Computed values

4H-SiC, vacancy-O pair (V(Si)–O(i)), at a hexagonal (h) Si lattice site, total spin moment 0 μB in the 0 charge state and 1 μB in the -1 charge state; DFT-r2SCAN (remark: the same atoms are lower as another defect; the spin is unsure; may be a broken-symmetry spin state; this method missed its lab check); (0/-) thermodynamic transition level above the valence band edge 1.67 eV; (0/-) thermodynamic transition level below the conduction band edge 0.94 eV
baddeleyite (ZrO2), La-H pair (La(Zr)–H(i)), lowest-energy configuration for each charge state; DFT-HSE06 (remark: not checked against measurements); (0/2-) thermodynamic transition level above the valence band edge 4.16 eV; pressure derivative of the (0/-2) level position above the valence-band maximum -9 meV/GPa; pressure coefficient of the energy separation from the (0/-2) level up to the CBM 6 meV/GPa
HfZrO4 (Pc), Al on Zr's site next to F on O's site, an ordered alloy, in its lowest form at each charge; DD-r²SCAN (remark: not checked against measurements); (0/-) thermodynamic transition level above the valence band edge 5.82 eV; pressure derivative of the (0/-1) level position above the valence-band maximum 14 meV/GPa; pressure coefficient of the energy separation from the (0/-1) level up to the CBM -1 meV/GPa
hexagonal GaN, Fe-vacancy pair (Fe(Ga)–V(N)), total magnetic moment 5 μB for q = +3 and 4 μB for q = +2, metastable configuration at q = +2; DD-r²SCAN; (3+/2+) thermodynamic transition level above the valence band edge 0.48 eV; (3+/2+) thermodynamic transition level below the conduction band edge 3.21 eV
alpha-Al2O3, C-Ge pair (C(O)–Ge(Al)), lowest-energy configuration for each charge state; DD-r²SCAN (remark: not checked against measurements); (0/-) thermodynamic transition level above the valence band edge 5.74 eV; pressure derivative of the (0/-1) level position above the valence-band maximum 13 meV/GPa; pressure coefficient of the energy separation from the (0/-1) level up to the CBM 38 meV/GPa
low quartz (SiO2), vacancy-H pair (V(O)–H(i)), total spin moment of 0 μB in the +3 charge state and 1 μB in the +2 charge state; DFT-r2SCAN (remark: one charge is never the lowest (negative U); the pair isn't bound at some charges; an unsure charge correction; this method missed its lab check); (3+/2+) thermodynamic transition level above the valence band edge 2.28 eV; (3+/2+) thermodynamic transition level below the conduction band edge 4.33 eV
wurtzite ZnO (P63mc, hexagonal), In-vacancy pair (In(Zn)–V(Zn)), total spin moment of 1 μB in the 0 charge state and 0 μB in the -1 charge state; DFT-r2SCAN (remark: this method missed its lab check); (0/-) thermodynamic transition level above the valence band edge 0.27 eV; (0/-) thermodynamic transition level below the conduction band edge 0.99 eV
beta-Ga2O3 (C2/m), Ti on Ga's site next to Zn on Ga's site, in its lowest form at each charge; DFT-HSE06 (remark: its two charges lie on unlike sites or axes; not checked against measurements); (0/-) thermodynamic transition level above the valence band edge 4.06 eV; pressure derivative of the (0/-1) level position above the valence-band maximum 11 meV/GPa; pressure coefficient of the energy separation from the (0/-1) level up to the CBM 36 meV/GPa
zinc-blende ZnTe, C interstitial (C(i)); DFT-HSE06 (remark: a lower state may be missing; spin-orbit coupling matters here, and is left out; this method missed its lab check); (-/2-) thermodynamic transition level above the valence band edge 1.77 eV; (-/2-) thermodynamic transition level below the conduction band edge 0.56 eV
molybdenum interstitial in amorphous Y2O3, ground-state site in each structural model, averaged over models; PBEsol on r²SCAN geometries (remark: not checked against measurements; a learned potential made the glass); (6+/5+) thermodynamic transition level above the valence band edge 1.23 eV
bixbyite In2O3, H-O pair (H(i)–O(i)), total magnetic moment 1 μB for q = +2 and 0 μB for q = +1, metastable configuration at q = +2; DD-r²SCAN (remark: the pair isn't bound at some charges; the host itself traps this carrier about as well); (2+/+) thermodynamic transition level above the valence band edge 0.69 eV; (2+/+) thermodynamic transition level below the conduction band edge 2.83 eV
extra molybdenum atom in sp² amorphous BN, ground-state site in each structural model, averaged over models; HSE06 on r²SCAN geometries (remark: not checked against measurements; the glass is a bond-switching model); (2+/+) thermodynamic transition level above the valence band edge 1.32 eV; (+/0) thermodynamic transition level above the valence band edge 2.04 eV
h-BN (P63/mmc), N on B's site, net spin 0 μB at charge +2 and 1 μB at charge +1; DD-r²SCAN; (2+/+) thermodynamic transition level above the valence band edge 0.65 eV; (2+/+) thermodynamic transition level below the conduction band edge 6.09 eV
rhodium interstitial in amorphous Ga2O3, ground-state site in each structural model, averaged over models; PBEsol on r²SCAN geometries (remark: not checked against measurements; a learned potential made the glass); (3+/2+) thermodynamic transition level above the valence band edge 0.88 eV; (2+/+) thermodynamic transition level above the valence band edge 1.07 eV
C on S's site beside C on S's site in the same plane in free-standing monolayer 2H-WS2; dielectric-dependent range-separated hybrid r²SCAN (remark: such values missed their lab check); (0/-) thermodynamic transition level above the valence band edge 1.58 eV; (0/-) thermodynamic transition level below the conduction band edge 1.35 eV; defect level ε(0/-1) with respect to the vacuum level -4.85 eV
an extra Mo atom in amorphous SiO2 of ordinary density, built by bond switching, mean over cells' lowest sites; r²SCAN+rVV10 on r²SCAN geometries (remark: not checked against measurements; the glass is a bond-switching model); (2+/+) thermodynamic transition level above the valence band edge 2.38 eV; (+/0) thermodynamic transition level above the valence band edge 3.74 eV
A-La2O3, Pt incorporated on the La sublattice (Pt(La)); r²SCAN with HSE06 band edges (remark: spin-orbit coupling matters here, and is left out; less sure for a partly filled d or f shell; r2SCAN misplaces the host's 4f levels; the host's gap may be too narrow); (4+/2+) thermodynamic transition level above the valence band edge 0.77 eV; (4+/2+) thermodynamic transition level below the conduction band edge 4.51 eV; (2+/+) thermodynamic transition level above the valence band edge 1.03 eV; (2+/+) thermodynamic transition level below the conduction band edge 4.25 eV; (+/-) thermodynamic transition level above the valence band edge 1.82 eV; (+/-) thermodynamic transition level below the conduction band edge 3.47 eV
bixbyite Dy2O3, Ca incorporated on the Dy sublattice (Ca(Dy)), Wyckoff 8a site, 6-fold coordinated by O, mean neighbour distance 2.28 Å; DD-RSH-CAM (remark: the host's gap may be too wide; this method missed its lab check; 4f levels left out); (+/-) thermodynamic transition level above the valence band edge 1.73 eV; (+/-) thermodynamic transition level below the conduction band edge 4.99 eV
rhombohedral BaTiO3, Co interstitial (Co(i)); DFT-HSE06 (remark: a lower state may be missing; not converged with the cell's size; less sure for a partly filled d or f shell; a charge may not be stable; the carriers may be the host's own; the host's gap is unsure; this method missed its lab check); (0/-) thermodynamic transition level above the valence band edge 3.66 eV; (0/-) thermodynamic transition level below the conduction band edge 0.50 eV
cristobalite-like GeSe2 (I-42d, tetragonal), Ir incorporated on the Ge sublattice (Ir(Ge)); G0W0@r²SCAN + r²SCAN+rVV10 relaxation energies (remark: spin-orbit coupling matters here, and is left out; less sure for a partly filled d or f shell; a charge may not be stable; not converged with the cell's size; not checked against measurements); (-/2-) thermodynamic transition level above the valence band edge 2.02 eV; (2-/3-) thermodynamic transition level above the valence band edge 2.22 eV
cubic Y2O3 (Ia-3), Al on Y's site next to Zr on Y's site, in its lowest form at each charge; DD-r²SCAN (remark: its two charges lie on unlike sites or axes; not checked against measurements); (2+/+) thermodynamic transition level above the valence band edge 1.45 eV; pressure derivative of the (+2/+1) level position above the valence-band maximum 14 meV/GPa; pressure coefficient of the energy separation from the (+2/+1) level up to the CBM 15 meV/GPa
zinc-blende InSb (F-43m, cubic), K interstitial (K(i)); DD-RSH-CAM + a hydrogenic model with r²SCAN's band mass (remark: an unsure finite-size correction; a lower state may be missing; spin-orbit coupling matters here, and is left out; this method missed its lab check); (+/0) thermodynamic transition level above the valence band edge 0.44 eV; (+/0) thermodynamic transition level below the conduction band edge 0.00 eV
2H-AlN, Ge-S pair (Ge(Al)–S(N)), lowest-energy configuration for each charge state; DFT-r2SCAN (remark: not checked against measurements); (0/-) thermodynamic transition level above the valence band edge 4.62 eV; pressure derivative of the (0/-1) level position above the valence-band maximum 26 meV/GPa; pressure coefficient of the energy separation from the (0/-1) level up to the CBM 16 meV/GPa
substitutional P on the O site in freestanding BiOCl monolayer; dielectric-dependent range-separated hybrid r²SCAN (remark: such values missed their lab check); (+/-) thermodynamic transition level above the valence band edge 2.92 eV; (+/-) thermodynamic transition level below the conduction band edge 2.01 eV; defect level ε(+1/-1) with respect to the vacuum level -5.88 eV